Task: estimate the PET-OMat-S (machine-learned potential) result for tetragonal SnBa5 [P4/mmm].
Answer: lowest optical phonon at the zone centre (negative if imaginary) 27.10 cm⁻¹